Relaxed structures from a DFT study of the In vacancy at the In core of the perfect 60° dislocation in InP (F-43m)

They can include metastable forms and reference structures, such as a clean host or a free molecule. Learned potentials proposed many of the starting structures, and made any amorphous part.

The defect in the dipole's cell (In287P288, charge +1), relaxed in r2SCAN:
575
Lattice="19.6787 -20.5315 -0.9592 23.5939 20.5315 0.4259 0 0 16.707" pbc="T T T"
P 25.901 -0.383 -0.329
P 23.988 -3.799 -0.058
In 19.061 -2.973 -0.065
In 26.394 -2.907 -0.093
P 16.719 -3.886 0.043
P 31.601 -3.58 0.046
P 21.733 -7.228 0.126
P 29.091 -7.18 0.132
In 24.137 -6.366 0.086
P 21.493 -17.517 0.218
In 23.957 -16.645 0.208
P 24.122 -14.076 0.227
In 26.571 -13.249 0.231
P 26.634 -10.657 0.192
In 21.777 -9.792 0.201
In 29.07 -9.806 0.218
In 16.897 -6.428 0.21
In 31.529 -6.275 0.174
P 11.423 -0.626 0.242
In 16.775 -16.666 0.28
P 16.926 -14.116 0.344
In 19.328 -13.224 0.267
P 19.376 -10.668 0.265
In 14.579 -9.882 0.402
P 14.54 -7.345 0.412
In 34.202 -2.942 0.419
P 12.197 -10.787 0.54
In 12.066 -3.079 0.458
In 9.829 -6.611 0.647
P 42.119 -0.452 0.596
P 34.914 -0.429 0.636
In 37.447 0.444 0.605
P 7.413 -7.322 0.774
P 9.807 -4.125 0.807
P 37.954 2.962 0.782
In 5.358 -2.923 0.936
In 33.23 3.81 0.92
In 35.744 7.212 0.894
P 33.323 6.37 1.011
P 6.034 -0.436 1.144
In 1.305 0.482 1.114
In 31.013 10.696 1.116
In 8.569 0.388 1.166
P 9.202 2.904 1.195
P 30.784 2.852 1.208
In 28.634 7.391 1.195
P 28.61 9.909 1.221
In 11.787 3.603 1.274
In 26.406 3.962 1.334
P 11.764 6.253 1.252
P 26.278 6.494 1.301
In 14.181 7.199 1.315
P 14.206 9.818 1.252
P 21.479 9.824 1.341
In 16.642 10.663 1.322
In 23.872 10.716 1.31
P 16.729 13.25 1.326
P 23.946 13.271 1.35
In 26.343 14.169 1.304
P 30.072 0.717 1.443
P 16.853 2.955 1.435
P 19.107 6.393 1.375
In 21.507 7.262 1.362
In 19.175 14.093 1.37
P 19.403 16.659 1.437
P 26.542 16.717 1.399
In 21.861 17.557 1.442
P 14.93 -0.555 1.464
P 24.094 2.983 1.451
In 19.258 3.827 1.46
In 17.272 0.405 1.624
P 22.212 -0.435 1.712
In 24.579 0.459 1.698
P 20.311 -3.83 2.041
In 22.692 -2.958 1.999
P 27.784 -3.675 2.065
In 15.508 -3.003 2.111
P 25.41 -7.183 2.189
In 20.496 -6.382 2.205
In 27.837 -6.328 2.207
In 30.319 -3.271 2.198
In 20.333 -16.639 2.309
P 20.51 -14.08 2.348
In 22.932 -13.205 2.314
P 30.271 -10.726 2.316
P 22.999 -10.633 2.29
In 25.424 -9.778 2.272
P 18.117 -7.265 2.297
P 32.735 -7.18 2.304
P 17.904 -17.555 2.356
In 15.769 -13.232 2.436
In 18.176 -9.812 2.353
P 15.79 -10.695 2.477
In 13.364 -6.479 2.511
In 35.21 -6.413 2.455
P 13.228 -3.958 2.522
P 35.407 -3.828 2.506
In 11.043 -9.914 2.64
In 37.923 -2.995 2.571
P 11.018 -7.407 2.714
P 38.515 -0.473 2.705
In 40.988 0.448 2.683
In 34.379 0.717 2.789
In 6.286 -6.431 2.88
In 8.778 -3.172 2.923
In 36.885 3.926 2.871
P 6.374 -3.897 3.006
P 34.439 3.182 3.036
P 36.964 6.443 2.968
In 32.241 7.36 3.101
P 2.435 -0.413 3.196
In 4.91 0.474 3.228
In 29.836 4.086 3.246
P 32.216 9.872 3.178
P 9.527 -0.73 3.285
P 5.462 3.005 3.253
In 7.977 3.8 3.279
P 8.091 6.388 3.282
P 29.847 6.583 3.265
In 10.559 7.18 3.329
In 13.004 10.721 3.328
In 27.434 10.752 3.322
In 13.56 0.258 3.425
P 13.131 2.84 3.384
P 15.444 6.366 3.42
In 25.088 7.321 3.403
P 17.857 9.81 3.417
P 25.054 9.866 3.396
In 20.276 10.671 3.431
P 27.478 13.286 3.382
In 22.778 14.129 3.447
In 28.337 0.716 3.487
P 27.544 3.14 3.466
In 15.548 3.778 3.492
In 22.887 3.862 3.527
P 22.72 6.415 3.456
In 17.866 7.232 3.455
P 20.363 13.238 3.455
P 23.007 16.685 3.524
In 25.43 17.604 3.5
P 20.513 2.977 3.567
P 25.996 -0.362 3.742
P 18.564 -0.447 3.753
In 20.938 0.438 3.759
P 24.001 -3.785 4.104
In 19.067 -2.962 4.106
In 26.41 -2.89 4.132
P 16.726 -3.87 4.216
P 21.738 -7.221 4.297
P 29.092 -7.188 4.317
In 24.143 -6.355 4.268
P 21.492 -17.517 4.39
In 16.768 -16.664 4.447
In 23.956 -16.645 4.382
P 24.121 -14.077 4.401
In 26.57 -13.251 4.404
In 19.326 -13.221 4.439
P 19.377 -10.664 4.436
P 26.634 -10.659 4.367
In 21.779 -9.787 4.375
In 29.069 -9.812 4.391
In 16.913 -6.407 4.385
In 31.541 -6.325 4.41
P 31.64 -3.661 4.371
P 11.423 -0.627 4.418
P 16.924 -14.112 4.514
In 14.617 -9.838 4.58
P 14.556 -7.309 4.588
In 12.066 -3.08 4.632
In 34.244 -2.943 4.598
P 12.238 -10.706 4.718
In 9.83 -6.614 4.82
P 42.117 -0.449 4.761
In 37.456 0.445 4.825
P 7.414 -7.33 4.945
P 34.92 -0.432 4.914
P 37.944 2.968 4.947
P 9.807 -4.127 4.981
In 5.359 -2.923 5.113
In 35.839 7.312 5.084
In 33.376 4.085 5.203
P 33.421 6.583 5.19
P 6.037 -0.436 5.321
In 8.573 0.387 5.343
In 1.304 0.481 5.284
P 31.038 3.197 5.298
In 31.015 10.686 5.285
P 9.202 2.904 5.371
P 11.763 6.252 5.43
In 28.641 7.378 5.373
P 14.205 9.816 5.434
P 28.612 9.899 5.395
In 11.787 3.602 5.451
P 26.285 6.479 5.494
In 14.18 7.197 5.493
In 21.505 7.262 5.544
P 21.478 9.824 5.52
In 16.641 10.662 5.502
In 23.871 10.718 5.491
P 16.729 13.249 5.508
P 23.946 13.272 5.529
In 19.175 14.093 5.546
In 26.343 14.171 5.483
P 14.93 -0.551 5.639
P 16.852 2.956 5.611
P 24.086 2.977 5.633
In 19.257 3.829 5.635
In 26.397 3.944 5.573
P 19.106 6.394 5.553
P 19.404 16.659 5.617
P 26.543 16.718 5.577
In 21.862 17.559 5.62
P 29.33 -0.415 5.758
In 17.273 0.407 5.798
In 24.623 0.457 5.792
P 22.24 -0.433 5.857
P 20.311 -3.826 6.211
P 27.695 -3.794 6.245
In 22.694 -2.96 6.165
In 15.509 -2.998 6.286
In 30.114 -2.864 6.317
In 31.375 0.879 6.258
In 25.406 -9.806 6.449
P 25.379 -7.228 6.365
In 20.501 -6.378 6.379
In 27.8 -6.374 6.391
P 17.899 -17.552 6.526
In 20.328 -16.643 6.482
P 20.502 -14.086 6.522
In 22.924 -13.218 6.489
P 22.983 -10.651 6.465
P 30.269 -10.727 6.493
In 18.19 -9.804 6.531
P 18.122 -7.258 6.471
P 32.749 -7.198 6.517
In 15.796 -13.217 6.62
In 35.216 -6.408 6.639
P 15.807 -10.681 6.655
In 13.366 -6.469 6.69
P 13.228 -3.95 6.7
P 35.404 -3.825 6.704
In 11.047 -9.898 6.824
In 37.918 -3.002 6.754
P 11.019 -7.393 6.894
P 38.546 -0.488 6.889
In 41.004 0.449 6.858
In 6.29 -6.434 7.053
In 8.78 -3.173 7.099
In 33.992 0.714 7.066
In 36.933 3.941 7.069
P 6.377 -3.9 7.181
P 34.542 3.18 7.224
P 37.002 6.462 7.153
In 32.242 7.393 7.301
P 2.434 -0.411 7.369
In 4.909 0.473 7.403
P 5.46 3.005 7.428
In 29.889 4.082 7.395
P 29.849 6.585 7.449
P 32.215 9.901 7.365
P 9.527 -0.729 7.464
In 7.975 3.8 7.455
P 8.089 6.387 7.457
In 10.557 7.18 7.505
In 13.004 10.71 7.518
In 27.438 10.748 7.497
In 13.563 0.257 7.604
P 13.131 2.84 7.561
P 27.629 3.019 7.615
P 15.442 6.366 7.599
P 22.722 6.408 7.633
In 17.864 7.23 7.633
In 25.089 7.32 7.585
P 17.857 9.808 7.595
P 25.055 9.865 7.574
In 20.274 10.673 7.609
P 20.362 13.24 7.633
P 27.481 13.283 7.557
In 22.776 14.133 7.623
P 20.505 2.971 7.742
In 15.548 3.777 7.669
In 22.877 3.851 7.71
P 23.007 16.688 7.701
In 25.432 17.605 7.678
In 28.079 0.496 7.838
P 18.572 -0.448 7.921
In 20.95 0.432 7.913
P 25.767 -0.465 7.964
P 23.942 -3.838 8.286
In 19.067 -2.964 8.28
In 26.348 -2.978 8.292
In 24.119 -6.398 8.444
P 16.725 -3.869 8.392
P 31.581 -3.566 8.447
P 26.633 -10.664 8.543
P 21.715 -7.244 8.476
P 29.09 -7.189 8.492
P 21.489 -17.515 8.566
In 16.788 -16.666 8.635
In 23.954 -16.646 8.558
P 24.119 -14.079 8.577
In 26.569 -13.253 8.581
In 19.332 -13.227 8.62
P 19.373 -10.672 8.616
In 21.773 -9.805 8.554
In 29.07 -9.807 8.569
In 16.915 -6.406 8.56
In 31.513 -6.228 8.554
P 11.424 -0.623 8.594
P 16.935 -14.114 8.697
In 14.622 -9.833 8.756
P 14.558 -7.306 8.765
In 12.068 -3.076 8.812
In 34.197 -2.895 8.772
P 12.243 -10.7 8.896
P 42.128 -0.449 8.938
In 9.83 -6.609 9.001
In 37.458 0.447 8.986
P 7.413 -7.32 9.127
P 34.991 -0.417 9.061
P 37.98 2.965 9.14
P 9.809 -4.122 9.161
In 5.361 -2.927 9.29
In 33.425 4.086 9.335
In 35.846 7.319 9.257
P 33.429 6.588 9.372
P 6.031 -0.438 9.498
In 8.567 0.386 9.521
In 1.31 0.483 9.46
P 9.2 2.902 9.548
P 31.068 3.214 9.468
In 28.639 7.379 9.55
In 31.011 10.698 9.471
In 11.785 3.601 9.628
P 11.761 6.251 9.607
P 14.207 9.811 9.62
P 28.61 9.899 9.574
In 26.433 3.891 9.693
P 19.105 6.39 9.729
P 26.295 6.439 9.653
In 14.179 7.194 9.674
In 21.503 7.26 9.717
P 21.479 9.823 9.695
In 16.641 10.661 9.68
In 23.869 10.725 9.664
P 16.732 13.246 9.688
P 23.946 13.278 9.704
In 19.175 14.093 9.726
In 26.346 14.167 9.66
P 14.939 -0.552 9.817
P 16.85 2.952 9.789
P 24.095 2.971 9.804
In 19.253 3.823 9.814
P 19.406 16.657 9.797
P 26.544 16.716 9.755
In 21.861 17.561 9.797
P 29.314 -0.412 10
In 17.286 0.404 9.974
In 24.524 0.44 10.022
P 22.168 -0.458 10.054
In 22.668 -2.981 10.347
P 20.289 -3.843 10.392
P 27.684 -3.798 10.413
In 31.401 0.871 10.362
P 25.373 -7.238 10.543
In 15.513 -3 10.465
In 30.116 -2.877 10.461
P 22.982 -10.657 10.645
In 25.405 -9.814 10.626
In 20.489 -6.392 10.559
In 27.793 -6.377 10.56
P 17.911 -17.555 10.715
In 20.335 -16.645 10.665
P 20.505 -14.088 10.705
In 22.925 -13.223 10.669
P 30.269 -10.725 10.67
In 18.183 -9.812 10.71
P 18.111 -7.267 10.65
P 32.728 -7.163 10.662
In 15.791 -13.224 10.797
P 15.801 -10.688 10.832
In 35.201 -6.399 10.806
In 13.367 -6.469 10.868
P 13.231 -3.95 10.878
P 35.394 -3.821 10.856
In 37.908 -2.991 10.925
In 11.047 -9.898 11.001
In 41.014 0.447 11.034
P 11.02 -7.393 11.072
P 38.568 -0.485 11.05
In 6.289 -6.435 11.238
In 34.024 0.677 11.19
In 36.92 3.928 11.241
In 8.78 -3.173 11.279
P 36.998 6.452 11.326
P 6.376 -3.9 11.361
P 34.528 3.161 11.393
P 2.432 -0.41 11.549
In 32.243 7.39 11.477
P 32.215 9.899 11.544
P 9.528 -0.731 11.64
In 4.907 0.474 11.581
P 5.458 3.005 11.605
In 7.975 3.8 11.632
In 29.894 4.074 11.572
P 8.089 6.387 11.634
P 29.851 6.58 11.622
P 13.13 2.838 11.738
In 10.557 7.182 11.682
In 25.089 7.32 11.729
P 25.056 9.864 11.739
In 12.996 10.739 11.685
In 27.44 10.741 11.679
P 27.481 13.278 11.737
In 13.564 0.256 11.779
P 27.626 3.024 11.781
In 15.548 3.774 11.848
P 15.444 6.362 11.777
P 22.722 6.407 11.804
In 17.864 7.23 11.81
P 17.858 9.807 11.773
In 20.275 10.672 11.784
P 20.364 13.238 11.81
In 22.776 14.134 11.801
P 20.505 2.968 11.919
In 22.876 3.85 11.877
P 23.006 16.69 11.879
In 25.43 17.607 11.853
P 18.565 -0.452 12.115
In 20.941 0.43 12.125
In 28.059 0.507 12.057
P 25.75 -0.464 12.152
P 23.934 -3.842 12.464
In 19.065 -2.969 12.465
In 26.337 -2.978 12.452
In 24.114 -6.401 12.617
P 16.723 -3.875 12.574
P 31.574 -3.559 12.62
P 21.493 -17.518 12.748
In 23.957 -16.648 12.738
P 26.634 -10.664 12.722
In 21.768 -9.809 12.732
In 29.07 -9.806 12.744
P 21.71 -7.249 12.655
P 29.089 -7.189 12.663
In 16.912 -6.412 12.741
In 31.509 -6.221 12.719
In 16.777 -16.668 12.812
P 24.122 -14.08 12.757
In 26.571 -13.253 12.76
In 19.324 -13.231 12.8
P 19.367 -10.676 12.796
P 11.425 -0.626 12.772
P 16.925 -14.118 12.879
In 14.616 -9.841 12.932
P 14.554 -7.312 12.944
In 34.2 -2.907 12.93
In 12.067 -3.08 12.99
P 12.237 -10.71 13.072
P 42.122 -0.449 13.124
In 37.476 0.44 13.14
In 9.829 -6.615 13.18
P 35.026 -0.446 13.196
P 7.414 -7.331 13.309
P 9.808 -4.127 13.339
P 37.967 2.961 13.319
In 35.837 7.308 13.425
In 5.359 -2.922 13.467
In 33.394 4.07 13.491
P 33.422 6.574 13.549
In 1.306 0.481 13.644
P 6.034 -0.435 13.675
In 8.572 0.388 13.697
P 9.2 2.905 13.725
P 31.03 3.227 13.676
In 28.646 7.358 13.732
In 31.014 10.685 13.654
In 11.786 3.603 13.805
In 26.396 3.953 13.811
P 11.762 6.254 13.784
P 26.28 6.483 13.814
In 14.179 7.201 13.846
P 14.204 9.821 13.783
P 28.614 9.883 13.756
In 23.871 10.718 13.836
In 26.343 14.171 13.834
P 19.107 6.39 13.905
In 21.506 7.26 13.89
P 21.479 9.822 13.87
In 16.64 10.667 13.854
P 16.727 13.253 13.856
P 23.947 13.273 13.879
In 19.172 14.096 13.899
P 26.543 16.719 13.93
P 14.93 -0.558 13.997
P 16.852 2.951 13.967
P 24.088 2.974 13.973
In 19.256 3.824 13.992
P 19.399 16.66 13.969
In 21.857 17.561 13.974
P 29.257 -0.397 14.21
In 17.273 0.401 14.157
In 24.588 0.455 14.245
P 22.215 -0.44 14.255
In 31.379 0.839 14.447
In 22.685 -2.967 14.534
P 20.304 -3.836 14.575
P 27.675 -3.806 14.577
In 15.507 -3.006 14.644
In 30.081 -2.854 14.602
P 25.373 -7.236 14.719
In 20.493 -6.388 14.739
In 27.792 -6.382 14.728
In 20.332 -16.646 14.842
In 22.925 -13.222 14.845
P 22.982 -10.656 14.821
P 30.269 -10.721 14.848
In 25.403 -9.811 14.802
P 18.114 -7.269 14.83
P 32.74 -7.171 14.818
P 17.905 -17.556 14.892
P 20.504 -14.089 14.881
In 18.177 -9.815 14.889
In 15.772 -13.233 14.977
P 15.792 -10.697 15.011
In 13.362 -6.48 15.047
In 35.21 -6.397 14.982
P 35.389 -3.815 15.034
P 13.227 -3.959 15.056
In 37.907 -2.999 15.101
In 11.041 -9.914 15.179
P 38.544 -0.488 15.234
In 41.003 0.446 15.22
P 11.016 -7.408 15.251
In 33.979 0.645 15.259
In 6.287 -6.431 15.411
In 36.892 3.92 15.416
P 6.375 -3.897 15.536
In 8.778 -3.172 15.454
P 34.499 3.109 15.542
P 36.972 6.438 15.505
P 2.434 -0.411 15.729
In 32.238 7.359 15.662
P 32.214 9.87 15.728
P 9.526 -0.73 15.817
In 4.909 0.475 15.759
P 5.462 3.006 15.785
In 7.977 3.802 15.81
In 29.846 4.05 15.803
P 8.091 6.39 15.814
P 29.848 6.558 15.821
In 27.436 10.749 15.847
P 13.131 2.84 15.914
P 27.535 3.127 15.914
P 15.444 6.366 15.949
In 10.558 7.184 15.86
In 25.085 7.322 15.916
P 17.858 9.81 15.945
P 25.054 9.866 15.918
In 13.001 10.729 15.856
P 27.479 13.284 15.91
In 13.56 0.257 15.957
In 15.548 3.778 16.023
P 22.72 6.41 15.982
In 17.866 7.231 15.985
In 20.276 10.672 15.96
P 20.362 13.239 15.984
In 22.776 14.129 15.976
In 25.43 17.606 16.03
P 20.511 2.972 16.097
In 22.886 3.855 16.055
P 23.006 16.686 16.053
P 18.562 -0.455 16.289
In 20.936 0.433 16.298
In 28.194 0.708 16.315
